crystal	symmetry	method	average volume per atom [Å³/atom]
Ni2CuIn	Pmmn	r2SCAN	13